DFT results

We ran PBEsol on a neutral W vacancy defect (Vac_{W}) in TaWC (space group P3m1, No. 156) (27-atom cell) and found that its electronic density of states near the Fermi level (within about 0.4 eV) is 0.356 states/eV per atom.

We ran LDA on a neutral As-on-Pt antisite in PtAs2 (space group P-3m1) (27-atom cell) and found that its electronic density of states near the Fermi level (within about 0.4 eV) is 0.444 states/eV per atom.

We ran RPBE on a neutral Si vacancy (site 3 of 5) in Sn3Si5 (space group R3m) (32-atom cell) and found that its electronic density of states near the Fermi level (within about 0.4 eV) is 0.086 states/eV per atom.

We ran PBE on Si2CGe (space group Pmc21, No. 26) and found that its electronic density of states near the Fermi level (within about 0.4 eV) is 0.104 states/eV per atom.

We ran PBE+D3(BJ) on TaNbS2Te2 (space group P-6m2, No. 187) (remark: doubtful) and found that its electronic density of states near the Fermi level (within about 0.4 eV) is 0.803 states/eV per atom.

We ran PBEsol on Zn substituting for Pd in Au2PdSn3 (space group P-3m1) (16.7% Zn) and found that its electronic density of states near the Fermi level (within about 0.4 eV) is 0.377 states/eV per atom.

When silicon carbide (SiC) (space group Pm, No. 6) is calculated with GFN1-xTB (tight binding), the electronic density of states near the Fermi level (within about 0.4 eV) is 0.144 states/eV per atom.

We ran PBEsol on a neutral C vacancy in Nb2CN (space group P-3m1) (under +2% of biaxial strain in the (0001) plane, 36-atom cell) and found that its electronic density of states near the Fermi level (within about 0.4 eV) is 0.439 states/eV per atom.

When Ti2CN (space group P4/mmm) (under +1% of biaxial strain in the (001) plane) is calculated with LDA, the electronic density of states near the Fermi level (within about 0.4 eV) is 0.307 states/eV per atom.

When NbTi3O8 (space group C2/m, No. 12) is calculated with PBEsol (remark: doubtful), the electronic density of states near the Fermi level (within about 0.4 eV) is 0.353 states/eV per atom.

We ran LAK on a neutral H interstitial defect (H_{i}) in La5Sb3 (space group P63/mcm, No. 193) (32-atom cell) and found that its electronic density of states near the Fermi level (within about 0.4 eV) is 0.786 states/eV per atom.

When O substituting for Cl (next to 2 Cr) in Tl2CrMnCl6 (space group P4/mmm) (8.33% O) is calculated with PBE, the electronic density of states near the Fermi level (within about 0.4 eV) is 0.221 states/eV per atom, the spin polarisation of the electronic states near the Fermi level is 95.51 %, the net μ_spin per cell is 17 Bohr magnetons and the maximum site-projected spin moment is 4.333 Bohr magnetons.

When TiCo6Si2Ge4 (space group P-6m2, No. 187) is calculated with PBEsol, the electronic density of states near the Fermi level (within about 0.4 eV) is 0.709 states/eV per atom and the ΔE_mix vs. P6/mmm TiCo6Ge6 and P6/mmm TiCo6Si6 is -1.323 meV per atom.

We ran RPBE on a Nb substitutional on Hf (Nb_{Hf}) in FeB-type hafnium monosilicide (25% Nb) and found that its electronic density of states near the Fermi level (within about 0.4 eV) is 0.382 states/eV per atom.

When HfPtSe4 (space group P-3m1, No. 164) is calculated with rev-vdW-DF2 (remark: doubtful: the average over energy may be far from the value at the Fermi level itself, and can even change the other way), the electronic density of states near the Fermi level (within about 0.4 eV) is 0.134 states/eV per atom.

When Cr3P (space group I-4, No. 82) is calculated with PBEsol (remark: doubtful), the electronic density of states near the Fermi level (within about 0.4 eV) is 0.991 states/eV per atom.